Calculated properties

| compound | symmetry | method | density of states within about 0.4 eV of the Fermi level [states/eV per atom] | shear modulus (Hill average) [GPa] | Young's modulus (Hill average) [GPa] | highest zone-centre vibration of the computed cell [cm⁻¹] | energy of mixing from Si5C and Si5Ge in the P3m1 structure [meV/atom] | Poisson's ratio (Hill average) |
|---|---|---|---|---|---|---|---|---|
| Si10GeC | No. 8 | DFT-PBEsol | 0.091 | 62.23 | 153.8 | 684.6 | -4.755 | 0.236 |